Calculated properties

bare (0001) surface of α-Al2O3, Cl atom (in BCl2; bonded to B, and to Al of the surface) of the adsorbed product of the step BCl3 → BCl2* + Cl*, adsorbed at an areal density of 0.73/nm²
functional: r2SCAN ΔSCF on r2SCAN+rVV10 geometries
remark: its lab check passed, but had no case like this; the product may have lower forms
core-level Cl 2p3/2 binding energy (from the vacuum level of the adsorbate-free surface, calibrated to one measured line): 207.00 eV

MgO in Fm-3m, N on O's site next to Sc on Mg's site, in its lowest form at each charge
functional: DFT-HSE06
remark: the supercell may bias an open shell's anisotropy; not checked against measurements
change in formation energy at a hydrostatic volume change of -1.5% (charge +1, Fermi level at the valence band top): 118 meV
change in formation energy at a hydrostatic volume change of +1.5% (charge +1, Fermi level at the valence band top): -112 meV
change in formation energy at -2% biaxial strain in the (001) plane in the most favourable orientation (charge +1, Fermi level at the valence band top): 268 meV
change in formation energy at +2% biaxial strain in the (001) plane in the most favourable orientation (charge +1, Fermi level at the valence band top): -172 meV
change in formation energy at -1% strain under uniaxial stress along [110] in the most favourable orientation (charge +1, Fermi level at the valence band top): 45 meV
change in formation energy at +1% strain under uniaxial stress along [110] in the most favourable orientation (charge +1, Fermi level at the valence band top): -32 meV

α-quartz SiO2 in #154, As–S complex (AsSi–SO), charge 0, spin 1/2, about C1 symmetry, nucleus: As with 3 O at 1.75 to 1.79 Å and 1 S at 2.34 Å, part of the defect, 2.34 Å from the atom with the most spin
functional: DFT-HSE06
remark: the isotropic part lacks core polarization; in a test radical the isotropic part was over 25% off the all-electron value
isotropic ⁷⁵As hyperfine coupling a: 3348 MHz
axial ⁷⁵As hyperfine coupling b (A∥ = a + 2b): 65.2 MHz

wurtzite GaN in P63mc, B on Ga's site next to In on Ga's site, charge 0, C1 symmetry, local vibrational mode: the 6th highest of 7 found about its light atoms, in a phonon gap
functional: DFT-r2SCAN
remark: its lab check passed, but had no case like this; the defect has a further local mode, which wasn't calculated
isotope shift of the harmonic wavenumber (¹⁰B in place of ¹¹B at the defect's B): 4.6 cm-1

Ge dangling bond backed by two Si and one Ge near the interface of SiO2 on relaxed Si0.5Ge0.5(001), 0.5 Å into the Si0.5Ge0.5 from interface 2, total charge 0, reaction: Ge• + HCl → Ge-Cl + H
functional: RPBE
remark: one path at one site in one model; the released atom ends up bonded, not free; not checked against measurements
reaction energy (final less initial state): -0.73 eV

Al vacancy near the interface of SiO2 on polar Al0.25Ga0.75N surfaces, d = 5.8 Å from interface 1 on the Al0.25Ga0.75N side, metal-polar Al0.25Ga0.75N (0001) contacting SiO2, 4×N coordination
functional: DFT-HSE06
remark: one site in one model; this method missed its lab check
transition level above valence band of Al0.25Ga0.75N (0/-1): 1.53 eV
transition level below conduction band of Al0.25Ga0.75N (0/-1): 2.18 eV
transition level above valence band of amorphous SiO2 (0/-1): 2.43 eV
transition level below conduction band of amorphous SiO2 (0/-1): 5.04 eV

O-vacancy defect near the interface between HfO2 and Ge(001), 1.2 Å into the amorphous HfO2 from interface 1, the upper (001) face of Ge against HfO2, total charge +1, reaction: H in the O vacancy → the vacancy + H on a nearby anion
functional: HISS + transition-state theory with a kT/h prefactor
remark: one path at one site in one model; not checked against measurements
log10 of the zero-point-corrected forward rate per second (at 125 °C): 8.7
log10 of the zero-point-corrected forward rate per second (at 400 °C): 10.7

Si at the Σ13 (510)[001] STGB in bcc W, 1 solute atom per 0.77 nm²
functional: DFT-r2SCAN
remark: only its sign was checked against measurements
Rice-Wang change in the work of separation per solute atom (negative if embrittling) (solute at its most stable site on either fracture surface): -0.85 eV
change in the work of separation per area (solute at its most stable site on either fracture surface): -0.18 J/m²

Ti-doped Σ7 (321)[-111] symmetric tilt grain boundary of fcc Ir, taking the place of iridium atoms, 3.62 solute atoms per square nanometre
functional: PBEsol + Landauer transport
remark: the same calculation in r2SCAN missed its lab check on pure metals' clean boundaries; the solute hardly binds there; the solute's site lies off the boundary plane; may not be converged
specific resistance added to the clean boundary's: 0.116 fΩ m²
specific resistance: 0.840 fΩ m²
mean electron reflection probability: 62.9 %
Landauer conductance per area: 0.7486 ×10¹⁵ S/m²

wurtzite AlN with 8.33% Y on the cation sublattice, (0001) film, εxx = εyy = 0%, single SQS cell (Al44Y4N48), lowest unconstrained switching pathway found, 48 f.u. switched
functional: DFT (LDA)
remark: not checked against measurements
switching barrier: 76.8 meV per formula unit

reactant complex of the gas-phase ligand exchange Ir(Me-amd)(CO)2 + Zn(C2H5)2 → Ir(C2H5)(CO)2 + Zn(Me-amd)(C2H5), singlet; Me-amd: N,N'-dimethylacetamidinate
functional: ωB97M-V//ωB97X-D3(BJ)
remark: not checked against measurements
enthalpy at 298 K relative to the separated reactants: -45.5 kJ/mol

amorphous indium gallium zinc oxide with an atomic ratio of In:Ga:Zn = 2:2:1, O atom (bonded to 3 In and 1 Ga; 3.31 Å from the defect) at interstitial H (charge -1; as a hydroxyl; nearest metals In at 2.6 Å, Ga at 2.7 Å, In at 2.8 Å, Ga at 2.8 Å and In at 2.8 Å)
functional: LAK on r2SCAN geometries
remark: such values missed their lab check; a learned potential made the glass; metals trap two of the electrons, and in HSE06 such forms are almost never as stable as charge +1; includes a lasting rearrangement of the glass
quadrupole coupling C_Q of ¹⁷O: 2.25 MHz

SiH2I2 adsorbed on Co/Si-terminated CoSi(100) precovered with 8.5 Cl per nm², 1.17 nm² cell
functional: RPBE//rev-vdW-DF2
remark: a rough estimate, and no saddle
energy to press the molecule through the layer, relative to the gas: 2.68 eV

IrO2 in #136, Ga dissolved, Δμi ≤ 0 and vacancy E_f ≥ 0 as the only bounds on the rich limits, no limits from other compounds
functional: optB86b-vdW on r2SCAN geometries
remark: not checked against measurements
equilibrium activation energy of diffusion as an interstitial, from its most stable site (Ir-rich): 5.21 eV
equilibrium activation energy of diffusion as an interstitial, from its most stable site (O-rich): 8.05 eV

HCN(ads) → CH(ads) + N(ads) on Al/Cu-terminated η2-CuAl(001) in the b < c < a axis setting
functional: rev-vdW-DF2
remark: this method missed its lab check; the barrier may be too low, as DFT didn't follow the whole path
activation barrier from the adsorbed reactant: 1.72 eV
energy of the transition state relative to the gas-phase reactant: 0.33 eV

anatase TiO2 in #141, F–N complex (FO–NO), charge +1, spin 1/2, about Cs symmetry, nucleus: O with 3 Ti at 1.92 to 2.00 Å, 3.05 Å from the atom with the most spin, mean of 2 alike
functional: PBEsol on HSE06 geometries
remark: this charge is never the stable one
isotropic ¹⁷O hyperfine coupling a: -1.78 MHz
axial ¹⁷O hyperfine coupling b (A∥ = a + 2b): -2.95 MHz
quadrupole coupling eQVzz/h of ¹⁷O: 0.88 MHz
net spin on the atom (in its Voronoi cell): 0.019 electrons

M-phase (P21/c) Hf0.5Zr0.5O2 (001) film with 6 layers of metal ions and vacuum on both sides, Hf and Zr in alternate planes, 2×1 cell, bare, doped with 1 La for Hf and 1 F for O per 53 Å² cell, dopants in the middle layers
functional: LDA on r2SCAN+rVV10 geometries
remark: not checked against measurements; its sign can depend on which middle layer the dopants took
change on doping in the vacuum-level step (face with the higher vacuum level before doping minus face with the lower vacuum level before doping): -0.05 eV

free-standing (111) slab of nonpolar orthorhombic (Pbcn) Hf0.5Zr0.5O2 with 2 cation layers, indexed with a = 4.9 Å, b = 5.7 Å, c = 5.2 Å, alternating Hf/Zr layers, no adsorbates
functional: one-shot HSE06 on r2SCAN+rVV10 orbitals and geometries
remark: not checked against measurements; it may have no barrier to the lower form; only metastable; the k-mesh can miss a band edge
electron affinity (from the bulk band edge, face with the higher vacuum level): 1.94 eV
electron affinity (from the bulk band edge, face with the lower vacuum level): 1.72 eV

amorphous In-Zn mixed oxide with a molar In-to-Zn ratio of 1:5, Zn atom (bonded to 5 O; to 4 O without the defect; 3.72 Å from the defect) at an O vacancy holding one H (charge -1; as H on metal; the missing O was bonded to 2 In and 2 Zn; nearest metals Zn at 1.8 Å, In at 2.3 Å, In at 2.4 Å, Zn at 2.7 Å and Zn at 3.6 Å)
functional: LAK on r2SCAN geometries
remark: such values missed their lab check; a learned potential made the glass; it may ionize in a larger cell; metals trap two of the electrons, and in HSE06 such forms are almost never as stable as charge +1
quadrupole coupling C_Q of ⁶⁷Zn: 10.8 MHz

initially bare Si(100), with buckled dimers (p(2×2)), after adding 10.2 Cl per nm², one impact of a neutral 35 eV Ar atom, incident along the normal, aimed at a point 0.1 Å from the middle of the widest gap between the top atoms, on a line that passes 0.29 Å from Cl 1.1 Å below the top and 0.60 Å from Si 3.0 Å below the top, slab at 0 K, at the moment of the greatest force on the projectile
functional: r2SCAN+rVV10 on r2SCAN geometries
remark: not checked against measurements; one trajectory, not a mean
potential energy (relative to the slab at rest and the projectile far away): 18.01 eV

Ni adatom on Pt(100)
functional: r2SCAN+rVV10
remark: this method missed its lab check on barriers
hopping diffusion barrier in the easiest direction: 0.973 eV
barrier for exchange with a surface atom: 0.666 eV

Pd2Si in #189, W at the Si position (WSi), energetically preferred site among the inequivalent ones
functional: optB86b-vdW on r2SCAN geometries
remark: not checked against measurements
solution energy (against bulk W and bulk Si): 3.49 eV

exchange reaction WOF4(g) + In(CH3)3(g) → WO(CH3)F3(g) + In(CH3)2F(g)
functional: ωB97X-D3(BJ)
W-C distance (new bond in the first product): 2.11 Å
W-C Mayer bond order (new bond in the first product): 1.05
Hirshfeld charge on the W in the first product: 0.92 e
In-F distance (new bond in the second product): 1.98 Å
In-F Mayer bond order (new bond in the second product): 0.78
Hirshfeld charge on the In in the second product: 0.68 e

WSi2 in #139, Cl at a vacancy trap on the Si sublattice
functional: r2SCAN+rVV10 on rescaled r2SCAN geometries
remark: not checked against measurements
log10 of the vacancies per host atom needed to trap half of the Cl (100 °C): -92.4
log10 of the vacancies per host atom needed to trap half of the Cl (400 °C): -51.4
log10 of the vacancies per host atom needed to trap half of the Cl (800 °C): -32.4

the gas-phase protolysis Rh(EtCp)(chd) + HBr → Rh(chd)Br + EtCpH, EtCpH: 1-ethylcyclopentadiene, chd: 1,3-cyclohexadiene
functional: ωB97M-V//ωB97X-D3(BJ)
Eckart tunneling factor at the highest transition state (100 °C): 1
Eckart tunneling factor at the highest transition state (200 °C): 1
Eckart tunneling factor at the highest transition state (300 °C): 1
Eckart tunneling factor at the highest transition state (400 °C): 1

H2* → 2 H* on Si-terminated tetragonal MoSi2(112) with 8.1 Cl atoms per nm² preadsorbed, simulation cell of 1.24 nm² in the surface plane
functional: harmonic transition-state theory on RPBE//rev-vdW-DF2
remark: the layer has a lower arrangement that the search missed; the surface itself rearranges; counts from the reactant's rearranged layer; may include a further rebuilding of the surface; DFT didn't follow the whole path
log10 of the reaction probability per collision from the gas (300 °C, if the layer doesn't block it): -12.2

amorphous In-Ga-Zn oxide (In:Ga:Zn = 1:3:2), O atom (bonded to 2 In and 1 Ga; 3.02 Å from the defect) at an O vacancy (charge +2; the missing O was bonded to 1 In and 2 Ga; nearest metals In at 2.2 Å, Ga at 2.4 Å, Ga at 2.8 Å, Ga at 2.9 Å and Zn at 3.0 Å)
functional: HSE06 on r2SCAN geometries
remark: such values missed their lab check; a learned potential made the glass
quadrupole coupling C_Q of ¹⁷O: 4.85 MHz

Ni in Fm-3m, B step (close-packed, with a triangular microfacet) on the (111) surface, unreconstructed, one layer high, from the vicinal (331) surface with terraces 5.0 Å wide
functional: DFT-PBEsol
remark: the same calculation in r2SCAN+rVV10 missed its lab check
step formation energy per period: 425 meV
step formation energy per length: 173.7 meV/Å

solid Fe(C13H9)(C5H5) (C13H9 has SMILES c1ccc2c(c1)cc1cccc[c-]12), molecular crystal, space group Cmc21, 2 formula units per primitive cell
functional: r2SCAN+rVV10//rev-vdW-DF2
remark: the same calculation in rev-vdW-DF2 missed its lab check on differences between like compounds
static sublimation energy (no vibrations): 115.8 kJ/mol
sublimation enthalpy at 298 K: 110.0 kJ/mol

Al(C2H5)3 adsorbed on Al-terminated θ-CuAl2(001) precovered with 2.2 Me-amd per nm², 1.83 nm² cell, Me-amd: N,N'-dimethylacetamidinate
functional: optB88-vdW//rev-vdW-DF2
remark: the same calculation in rev-vdW-DF2 missed its lab check on clean surfaces; the surface itself rearranges; the layer has a lower arrangement that the search missed; the clean surface's cell may differ in width
change in adsorption energy from the clean surface (positive if weaker): -0.24 eV

added carbon atom in amorphous TiSi, avg. over cells, w/o tunneling
functional: PBEsol + harmonic transition-state theory on rescaled r2SCAN geometries and vibrations
remark: not checked against measurements; a site's energy may be too low, if the glass itself settled; a most stable site has a host atom moved to another place, and a lower one may have been missed; for H in metallic glasses such barriers are mostly above the measured ones; a learned potential made the glass; may be off by several orders of magnitude
log10 of the diffusivity in m²/s (25 °C): -44.1
log10 of the diffusivity in m²/s (100 °C): -36.6
log10 of the diffusivity in m²/s (400 °C): -23.2

amorphous indium gallium zinc oxide with an atomic ratio of In:Ga:Zn = 4:1:1, O atom (neighbours Zn at 1.97 Å (which has 5 O), Ga at 1.97 Å (4 O), In at 2.19 Å (3 O), In at 2.22 Å (6 O); 3.6 Å from the defect) at an O vacancy (charge 0; the missing O was bonded to 3 In; nearest metals In at 1.5 Å, In at 2.3 Å, In at 2.8 Å, In at 3.8 Å and In at 3.9 Å)
functional: r2SCAN ΔSCF
remark: not checked against measurements; a learned potential made the glass; includes a lasting rearrangement of the glass
core-level O 1s binding-energy shift (relative to its element's mean in the defect-free film): 0.00 eV